Simulation summary

When ordered Sn0.125Ge0.25Si0.625 in P3m1 (ε_biax = -1.6% in the (0001) plane) is calculated with GFN1-xTB (tight binding), the atomic volume is 23 Å³ per atom. When FeNiB2 in Amm2 is calculated with SevenNet-0 (machine-learned potential), the atomic volume is 8 Å³ per atom.